{"formula": "Bi-I", "xc": "G0W0@HSE06 with spin-orbit coupling", "signed inversion gap at the G0W0 level (negative when bands are inverted) [eV]": -2.54, "energy margin of the topological classification (G0W0) [eV]": 0.06, "lasting inversion energy E_inv at the G_0W_0 level [eV]": 0.00}
{"formula": "orthorhombic SrCaAu2As2", "sg": "Pmma, orthorhombic", "xc": "G0W0@HSE06 with spin-orbit coupling", "signed inversion gap at the G0W0 level (negative when bands are inverted) [eV]": -0.65, "energy margin of the topological classification (G0W0) [eV]": 0.65, "lasting inversion energy E_inv at the G_0W_0 level [eV]": -0.65}